Formula & Space group & Functional & Result \\
\hline
La$_2$As$_4$O$_9$ & #2 & r2SCAN & stiffness coefficient c$_{24}$ -7.4 GPa; stiffness coefficient c$_{25}$ 3.7 GPa; stiffness coefficient c$_{26}$ -3.4 GPa; stiffness coefficient c$_{34}$ -7.5 GPa; stiffness coefficient c$_{35}$ 7.5 GPa; stiffness coefficient c$_{36}$ -1.8 GPa \\
SrPdTeO$_6$ & #149 & r2SCAN & electric field gradient (EFG) V$_{zz}$ at oxygen nuclei -12.7 ×10²¹ V/m²; η of the EFG at O 0.64; modulus of the oxygen nuclear quadrupole coupling e²Qq/h 7.89 MHz; position of the highest-frequency peak in the oxygen NQR spectrum 2.22 MHz \\
Sr$_2$SeBr$_2$F & #72 & r2SCAN+rVV10 & electric field gradient (EFG) V$_{zz}$ at bromine nuclei -3.75 ×10²¹ V/m²; η of the EFG at Br 0.71; modulus of the bromine nuclear quadrupole coupling e²Qq/h 28.0 MHz; position of the highest-frequency peak in the bromine NQR spectrum 15.1 MHz; electric field gradient (EFG) V$_{zz}$ at fluorine nuclei -1.36 ×10²¹ V/m²; η of the EFG at F 0.81 \\
Ta$_3$Ir$_4$Zn & #123 & r2SCAN & mean Ta Bader volume 12.5 Å3; mean Ir Bader volume 18.7 Å3; mean Zn Bader volume 10.2 Å3 \\